Simulation summary

Task: estimate the HSE06 on r2SCAN geometries result for an In atom (bonded to 5 O and 1 H; to 5 O without the defect; 1.97 Å from the defect) at interstitial H (charge -1; as H on metal; nearest metals Ga at 1.8 Å, In at 2.0 Å, Ga at 2.9 Å, In at 2.9 Å and In at 3.0 Å) in InGaZnO4 in the amorphous state (remark: such values missed their lab check, which had only other elements; a learned potential made the glass; usually not the lowest form at this charge).
Answer: QCC C_Q for In-115 -237 MHz